DFT results

Q: What does LAK with a full core hole on r2SCAN geometries give for an O atom (neighbours Ga at 1.87 Å (which has 4 O), Zn at 1.96 Å (4 O), Zn at 2.14 Å (4 O), Ga at 2.24 Å (5 O)) in amorphous InGaZnO4 (defect-free, quenched sample 6, 1 eV broadening, energy scale calibrated to ZnO's measured peak) (remark: not checked against measurements; a learned potential made the glass)?
A: The O K-edge XAS peak cross-section (1st of 2 peaks) is 1.21 Mb and the O K-edge XAS intensity at the top of peak 2 of 2 (as a cross section) is 0.36 Mb.